## AlGaIn2N4 [Amm2], neutral vacancy on the In sublattice, cell size N_atoms = 32
r2SCAN results
mean outward shift of the defect site's first shell of neighbours: 0.153 Å
largest shift of a host atom: 0.216 Å

## Ga2SnTi5 [Fmmm], neutral vacancy on the Sn sublattice, cell size N_atoms = 32
PBEsol results
mean outward shift of the defect site's first shell of neighbours: -0.258 Å
largest shift of a host atom: 1.196 Å

## SeSr3Te2 [P-3m1], neutral vacancy on the Sr sublattice (next to 3 Se and 3 Te), cell size N_atoms = 24
r2SCAN results
mean outward shift of the defect site's first shell of neighbours: 0.084 Å
largest shift of a host atom: 0.156 Å

## In2Ga3PAs4 [Cm], neutral As vacancy (next to 2 Ga and 2 In), 30-atom cell
r2SCAN results
mean outward shift of the defect site's first shell of neighbours: -0.177 Å
largest shift of a host atom: 0.597 Å

## Bi4S2Se [R-3m], neutral vacancy on the Se sublattice, cell size N_atoms = 28
r²SCAN+D3(BJ) results
mean outward shift of the defect site's first shell of neighbours: -0.112 Å
largest shift of a host atom: 0.193 Å

## Mg5Y [R32], neutral vacancy on the Y sublattice, cell size N_atoms = 24
r2SCAN results
mean outward shift of the defect site's first shell of neighbours: -0.061 Å
largest shift of a host atom: 0.116 Å

## AlGaLaY [F-43m], neutral La on the Y site, cell size N_atoms = 32
r2SCAN results
mean outward shift of the defect site's first shell of neighbours: 0.057 Å
largest shift of a host atom: 0.060 Å

## CuEuSb [P6_3/mmc], neutral Cu on the Sb site, cell size N_atoms = 24
PBEsol results
mean outward shift of the defect site's first shell of neighbours: -0.103 Å
largest shift of a host atom: 0.103 Å

## P3Rh4Sr [P4/mmm], neutral vacancy on the Sr sublattice, cell size N_atoms = 32
r2SCAN results
mean outward shift of the defect site's first shell of neighbours: -0.001 Å
largest shift of a host atom: 0.012 Å

## AlMgNbRu [F-43m], neutral Mg on the Ru site, cell size N_atoms = 32
r2SCAN results
mean outward shift of the defect site's first shell of neighbours: 0.040 Å
largest shift of a host atom: 0.052 Å

## Ag2Cr3S8Ta [R-3m], neutral Ag on the S site (next to 1 Ag, 2 Cr and 1 Ta), cell size N_atoms = 28
PBEsol results
mean outward shift of the defect site's first shell of neighbours: 0.281 Å
largest shift of a host atom: 0.531 Å

## Ga4IrLa2Pd3 [P-4m2], neutral Pd on the La site, cell size N_atoms = 30
r2SCAN results
mean outward shift of the defect site's first shell of neighbours: -0.035 Å
largest shift of a host atom: 0.184 Å

## Hf5Co4Pd [P4/mmm], neutral Hf vacancy (site 3 of 3), 40-atom cell
r2SCAN results
mean outward shift of the defect site's first shell of neighbours: -0.008 Å
largest shift of a host atom: 0.203 Å

## MoReS8V2 [Pmm2], neutral vacancy on the S sublattice (next to 2 Re and 1 V), cell size N_atoms = 24
r²SCAN+rVV10 results
mean outward shift of the defect site's first shell of neighbours: -0.011 Å
largest shift of a host atom: 0.058 Å

## Cd2CsRb3Sn2 [Pm], neutral vacancy on the Rb sublattice (site 1 of 3), cell size N_atoms = 32
r2SCAN results
mean outward shift of the defect site's first shell of neighbours: -0.058 Å
largest shift of a host atom: 0.590 Å

## dititanium carbide [P-3m1], neutral vacancy on the C sublattice, cell size N_atoms = 27
r2SCAN results
mean outward shift of the defect site's first shell of neighbours: 0.057 Å
largest shift of a host atom: 0.059 Å

## In2Ga2N3As [R3m], neutral N vacancy (next to 1 Ga and 3 In), 32-atom cell
r2SCAN results
mean outward shift of the defect site's first shell of neighbours: -0.067 Å
largest shift of a host atom: 0.099 Å

## Na3AuIn2 [Fd-3m], neutral Au-on-Na antisite, 24-atom cell
r2SCAN results
mean outward shift of the defect site's first shell of neighbours: -0.105 Å
largest shift of a host atom: 0.233 Å

## Al3Hf2Ir [P6_3/mmc], neutral vacancy on the Al sublattice, cell size N_atoms = 36
r2SCAN results
mean outward shift of the defect site's first shell of neighbours: -0.071 Å
largest shift of a host atom: 0.153 Å

## CSc3 [R-3m], neutral vacancy on the C sublattice, cell size N_atoms = 36
r2SCAN results
mean outward shift of the defect site's first shell of neighbours: 0.089 Å
largest shift of a host atom: 0.092 Å

## TiRh6Al5 [Cmmm], neutral Al vacancy (site 1 of 3), 36-atom cell
r2SCAN results
mean outward shift of the defect site's first shell of neighbours: 0.001 Å
largest shift of a host atom: 0.056 Å

## IrPdSnZn [I-4m2], neutral Zn on the Ir site, cell size N_atoms = 32
r2SCAN results
mean outward shift of the defect site's first shell of neighbours: -0.003 Å
largest shift of a host atom: 0.140 Å

## Cu3GeTe4 [I-42m], neutral vacancy on the Cu sublattice (site 1 of 2), cell size N_atoms = 32
r2SCAN results
mean outward shift of the defect site's first shell of neighbours: -0.096 Å
largest shift of a host atom: 0.100 Å

## AgAl2Mn [P4/mmm], neutral vacancy on the Mn sublattice, cell size N_atoms = 32
r2SCAN results
mean outward shift of the defect site's first shell of neighbours: -0.039 Å
largest shift of a host atom: 0.114 Å